- the reaction Mo(N(CH3)2)4* → Mo(N(CH3)2)3* + N(CH3)2* on Mo/N-terminated β-Mo2N(001): rev-vdW-DF2 (remark: this method missed its lab check) activation barrier from the adsorbed reactant 0.15 eV, energy of the transition state relative to the gas-phase reactant -3.88 eV
- regular Hf-O bond near the a-HfO2/a-InGa3Zn2O8 interface, 3.0 Å into the amorphous HfO2 from interface 1, total charge 0, reaction: among the atoms of Hf-O + HF, a step that breaks O-Hf, O-H, O-Hf, O-Hf, Hf-O, Hf-O and Hf-F and forms Zn-O, O-Hf, O-Hf, O-Hf, O-Hf, O-Hf, O-H, Hf-F, Hf-O, Hf-F and Hf-O: RPBE (remark: one path at one site in one model; may include a change elsewhere in the stack; not checked against measurements) energy of the initial state relative to the neutral site alone and HF in the gas 0.13 eV, energy of the final state relative to the neutral site alone and HF in the gas 0.20 eV
- bare TiSi2 (001) substrate (C54 phase), C atom (in C6H7; bonded to 3 H and C) of reacted Pt(MeCp)Me3 (split into C3H9Pt (on Si and Ti) and C6H7 (on Ti)), coverage 0.64 per nm²: PBEsol ΔSCF on r2SCAN+rVV10 geometries (remark: its lab check passed, but had no case like this; the thin slab distorts; the surface is metastable, as it has a lower form; other products may be lower) core-level C 1s binding energy (from the Fermi level, calibrated to one measured line) 285.20 eV
- InGaZnO4 in a low-density amorphous state at 5.24 g/cm³, Ga atom (bonded to 4 O at 1.81 to 1.89 Å), defect-free, quenched sample 5: LAK on r2SCAN geometries (remark: such values missed their lab check; a learned potential made the glass) quadrupole coupling C_Q of ⁷¹Ga 11.8 MHz